Computed values

At the r2SCAN+rVV10 level, Sr4TeSe3 [P2/c] shows a band gap pressure coefficient of -53.4 meV/GPa, a computed bandgap volume deformation potential αV of 2.33 eV, a computed change in the smallest direct energy gap per unit volumetric strain of 2.33 eV and a hydrostatic bulk modulus of 43.7 GPa.
At the DFT (r2SCAN) level, YIr6Si4 [P-6m2] shows a 4d-projected local density of states at the Fermi level per eV per yttrium atom of 0.20, a 5d-projected local density of states at the Fermi level per eV per iridium atom of 0.35 and a 3p-projected local density of states at the Fermi level per eV per silicon atom of 0.098.
At the DFT (r2SCAN) level, CaZnSi [P6_3/mmc] shows an EFG tensor eigenvalue Vzz for Ca of -0.15 ×10²¹ V/m², an asymmetry parameter η of the Ca EFG tensor of 0.00, a magnitude of e²qQ/h at the Ca site of 0.153 MHz, a highest NQR transition frequency for Ca of 0.033 MHz, an EFG tensor eigenvalue Vzz for Zn of 12.0 ×10²¹ V/m² and an asymmetry parameter η of the Zn EFG tensor of 0.00.
According to r2SCAN+rVV10, Mn3Pd2Te8 [C2/m] has a DOS at EF of 0.50 per eV per atom.
At the r2SCAN shifted to the HSE06 gap level, PuTiO5 [C2/m] shows a RI (long-wavelength limit) of 2.44, an electronic part of the relative permittivity (εel) of 5.95, a real refractive index (589 nm) of 2.67, a birefringence Δn at long wavelengths of 0.419, a double refraction for 589 nm light of 0.698 and an optical absorption edge at 1 μm⁻¹ (direct transitions only) of 2.61 eV.
According to r2SCAN+U, FeNbF6 [P-1] has a Curie transition temperature of 52 K, a T_ord (mean field) of 80 K, a Weiss constant θ of -41 K, a width of the magnon spectrum of 43 meV, a spin wave stiffness parameter Dsw of 55 meV Å² and an exchange constant A of 0.58 pJ/m.
According to r2SCAN shifted to the HSE06 gap, NaCoSeS [R3m] has a refractive index at 589 nm (E ⊥ c) of 4.06 and a real part of the refractive index for E ∥ c at 589 nm of 3.17.
According to DFT (r2SCAN), K2PaNpO6 [Fm-3m] has an electron effective mass m* of 9.40 m₀.
According to DFT (r2SCAN), Y2Cu4AlGe3 [P-4m2] has a germanium 4s occupation number per atom of 1.4, an occupied Ge 4s band centre relative to EF of -9.22 eV, a germanium 4p occupation number per atom of 3.3 and an occupied Ge 4p band centre relative to EF of -3.37 eV.
According to r2SCAN+rVV10, Cs2Ga2As2O [C2/m] has a mh* (∥ b) of 0.76 m₀, a hole effective mass at 18° from the normal to the bc plane of 2.3 m₀ and an effective hole mass along a direction tilted 18° from the c axis of 5.3 m₀.
At the DFT (r2SCAN) level, Y6Cu2Zn [Immm] shows a nearest-neighbour Cu–Cu distance of 2.38 angstrom, a closest Y–Cu contact distance of 2.79 angstrom and a closest Y–Zn contact distance of 3.04 angstrom.
At the DFT (r2SCAN) level, HfSnMoO6 [P4_2nm] shows a modulus of the Mo atomic spin moment with SO coupling of 1.06 μB.
At the hybrid DFT (HSE06) level, BaPt2P3 [P2_1/c] shows a computed Eg^dir of 0.87 eV, a computed fundamental gap including spin–orbit effects of 0.46 eV and a computed minimum direct band gap with spin-orbit coupling of 0.88 eV.
According to DFT (r2SCAN), Hf2Pd3Pt [P4mm] has a G of 48.8 GPa, an elastic modulus (E) of 134 GPa, a Poisson coefficient of 0.38, a ρ_calc of 14.3 g/cc, a hydrostatic bulk modulus of 180 GPa and a universal anisotropy index A^U of 4.3.
At the r2SCAN+rVV10 level, C15H15F2N3O4S [P-1] shows a mean net atomic charge of C from Bader analysis of 0.26 e, a mean net atomic charge of H from Bader analysis of 0.15 e, a mean net atomic charge of O from Bader analysis of -0.92 e, a mean net atomic charge of N from Bader analysis of -0.79 e, a mean net atomic charge of S from Bader analysis of 1.28 e and a mean net atomic charge of F from Bader analysis of -0.70 e.
According to DFT (r2SCAN), CaMgAu4 [P6/mmm] has a plasma frequency ωp of 6.97 eV, a r.m.s. Fermi speed of 10.9 ×10⁵ m/s, a ρ·λ of 11.3 ×10⁻¹⁶ Ω m², a minimum unscreened plasma frequency of 5.25 eV, a Drude plasma energy (maximum over directions) of 7.68 eV and a product of bulk resistivity and mean free path (ρ0λ) along the optimal axis of 9.12 ×10⁻¹⁶ Ω m².